First-principles data

Calculations on ordered SrSe0.5S2.5 (No. 1) with mTASK yield a hole mass (harmonic mean over directions) of 0.851 m_e.
With rVV10, we obtain for CrBr2Cl (No. 1) (remark: doubtful) a hole mass (harmonic mean over directions) of 2.536 m_e.
With LDA, we obtain for BaSrMgP2 (No. 8) a hole mass (harmonic mean over directions) of 0.468 m_e.
Calculations on Zn2Al2Se5 (No. 164) with r2SCAN yield a hole mass (harmonic mean over directions) of 0.597 m_e.
Calculations on YLuGe2O7 (No. 5) with r2SCAN+D3(BJ) yield a hole mass (harmonic mean over directions) of 2.155 m_e.
With r2SCAN, we obtain for Bi3SbO2Se4 (Cm) a hole mass (harmonic mean over directions) of 0.688 m_e and a highest zone-centre vibration of the computed cell of 544.0 cm⁻¹.
Calculations on Cd6S3SeTe2 (No. 156) with r2SCAN+rVV10 (remark: doubtful: the gap is so narrow that the bands may be inverted) yield a hole mass (harmonic mean over directions) of 0.252 m_e.
Calculations on BeZnI2Br2 (No. 5) with LDA yield a hole mass (harmonic mean over directions) of 1.587 m_e.
Calculations on BeAgVO4 (No. 82) with PBEsol (remark: doubtful) yield a hole mass (harmonic mean over directions) of 2.332 m_e.
With WC, we obtain for YSc2InN4 (Pmmm) (remark: doubtful) a hole mass (harmonic mean over directions) of 0.401 m_e.
With PBEsol+SOC, we obtain for LiGaTe2 (P-4m2) a hole mass (harmonic mean over directions) of 0.189 m_e.
With r2SCAN, we obtain for NaLaBi2O6 (No. 146) a hole mass (harmonic mean over directions) of 1.112 m_e.
Calculations on InAl5P6 (C222) with LDA yield a hole mass (harmonic mean over directions) of 0.357 m_e.
Calculations on RbMgSb (P4/nmm) with PBEsol yield a hole mass (harmonic mean over directions) of 0.478 m_e, a shear modulus (Hill average) of 13.92 GPa, a Young's modulus (Hill average) of 34.58 GPa, an elastic constant C11 of 52.36 GPa and an elastic constant C12 of 7.73 GPa.
Calculations on Cs2RbBi3Te2SSe3 (No. 1) with WC (remark: doubtful) yield a hole mass (harmonic mean over directions) of 0.847 m_e.
With AM05, we obtain for Sr3S2Se (No. 164) a hole mass (harmonic mean over directions) of 0.516 m_e.